| Compound | Case | Theory | Remark | Hf 4f7/2 binding energy shift relative to the substrate peak [eV] |
|---|---|---|---|---|
| pristine (001) facet of m-HfO₂ | surface Hf atom (bonded to 6 O and H; 1.0 Å below the adsorbate-free surface's top heavy atom) beside reacted SiH4 (split into SiH3 (on Hf and O) and H (on Hf)), adsorbed at a surface density of 0.95 × 10¹⁴ per cm² | PBEsol ΔSCF on r²SCAN+rVV10 geometries | its lab check passed, but had no case like this; the surface is metastable, as it has a lower form; other products may be lower; less sure for a transition metal in a compound | -0.20 |